Calculated properties

Within HSE06, Re incorporated on the Ga sublattice (Re_{Ga}) in alpha-gallium nitride (+1 charge state, S = 1/2, symmetry close to Cs) is found to have a N↑ − N↓ summed over all Ga atoms of 0.08 electrons, a N↑ − N↓ summed over all N atoms of 0.18 electrons and a N↑ − N↓ summed over all Re atoms of 0.74 electrons.